Calculated properties

orthorhombic Sn₇MgO₈ in Amm2 by HSE06+D3(BJ) -> electron effective mass 0.43 m0
triclinic Al₁₉MgMo₄ in P1, small pair separation by PET-OMat-S (machine-learned potential) -> defect pairing energy (negative when pairing is favourable) 0.065 eV
triclinic In₄Cu₄Te₃SeS₄ in P1 by PET-OMat-S+D3(BJ) (machine-learned potential) -> heat of formation -0.3 eV/atom
tetragonal Zn₂Pd₉Pt in P4/mmm, Ag-for-Pd substitution (site 1 of 4), sublattice concentration 1/36 by DFT (PBEsol) -> energy of substitution 0.1 eV
monoclinic Hf₂S₃ in C2/m, (010) slab, film thickness 15.9 Å by WC -> E_vac − EF 4.0 eV
monoclinic RuTiO₃ in P2₁/m, (110) slab, film thickness 10.8 Å by DFT (PBEsol) -> ionisation energy 4.9 eV
orthorhombic Pd₂GdSi in Pnma, (100) slab, film thickness 7.3 Å by r2SCAN meta-GGA -> density of states N(E) averaged over approximately EF ± 0.2 eV 0.557 states/eV per atom, spin polarization P close to the Fermi level 6.12 %, largest atomic spin magnetic moment 7.163 Bohr magnetons
orthorhombic Zn₄CdSe₄Te in Imm2, (010) slab, film thickness 6.2 Å by HSE06 hybrid DFT -> calculated lowest direct band-gap energy E_dir 1.920 eV
monoclinic SnSi₂Ge₆C in Cm by r2SCAN+SOC (remark: doubtful: it includes the strain energy of another functional's geometry) -> mixing enthalpy with respect to Cm SnSi₈C and Cm SnGe₈C 9.000 meV atom⁻¹
trigonal Al₂In₂AsSb₃ in P3m1, (112̄0) slab, film thickness 11.0 Å by r2SCAN meta-GGA -> surface energy σ 0.5 J/m2
monoclinic Cu₂SbTe₃ in Cc, (010) slab, film thickness 22.0 Å by DFT (PBEsol) -> density of states N(E) averaged over approximately EF ± 0.2 eV 0.514 states/eV per atom
tetragonal Bi₂CuU in P4/nmm, (100) slab, film thickness 6.8 Å by r2SCAN meta-GGA (remark: not the ground state) -> net magnetization 0.7 μB/atom